Computed values

r2SCAN meta-GGA predicts that the point defect Sc(Mg) (site 2 of 2) in rhombohedral BiMgO3 (R3, No. 146) (substituted fraction x = 1/8) has an a-axis lattice constant of 5.565 Å, a c of 14.33 Å, an avg. dopant–NN distance (6 neighbors) of 2.117 Å and a change in average atomic volume of 1.626 %.
HSE06 hybrid DFT predicts that the point defect Zn(Ga) (5-fold site) in monoclinic Ga4PdSc (P2_1/m, No. 11) (substituted fraction x = 1/16) has a N(E) within ~0.4 eV of EF of 0.239 states/eV per atom.
r²SCAN+D3(BJ) gives Sb substituting for Te (site 5 of 5) in Hf3STe5 (P3m1) (1 in 20) an a-axis lattice constant of 3.895 Å, a c of 19.90 Å, an avg. dopant–NN distance (3 neighbors) of 2.933 Å and a change in average atomic volume of -0.833 %.
r²SCAN+rVV10 predicts that the point defect As(Po) in cubic CdBa2PoO6 (Fm-3m, No. 225) (substituted fraction x = 1/4) has a total magnetic moment per cell of 1 μ_B and a maximum local spin moment of 0.154 μ_B.